We ran transition-state theory on optB88-vdW//r²SCAN+rVV10 on methoxo(methyl)bis(methylcyclopentadienyl)hafnium adsorbed on methylated amorphous SiO₂ with 2.8 × 10¹⁴ Si-CH₃/cm² and 1.4 × 10¹⁴ OH/cm² (SiOCH model) (1.45 nm² cell, gas at 10 Pa) (remark: not checked against measurements; one patch of a glass that a learned potential made; the slab may have a lower form) and found that its common logarithm of the fraction of sites occupied by the intact molecule at equilibrium at 250 °C, disregarding reactions is -4.6.
We ran transition-state theory on rev-vdW-DF2//r²SCAN+rVV10 on HfCl4 adsorbed on a full inhibitor layer of C6H6 (bound by C6H6 → C6H5* + ½ H2; 2.7 per nm²) on bare W(110) slab (1.48 nm² cell, gas at 10 Pa) (remark: not checked against measurements; with estimated vibrations) and found that its common logarithm of the fraction of sites occupied by the intact molecule at equilibrium at 250 °C, disregarding reactions is -9.7.
When trichloro(cyclopentadienyl)hafnium adsorbed on β-Si₃N₄(0001) with surface group densities of 6.0 nm⁻² (OH) and 6.0 nm⁻² (NH) (1.50 nm² cell, gas at 10 Pa) is calculated with transition-state theory on r²SCAN+rVV10 (remark: not checked against measurements; includes a surface proton's move; the slab has a lower form), the common logarithm of the fraction of sites occupied by the intact molecule at equilibrium at 250 °C, disregarding reactions is -4.1.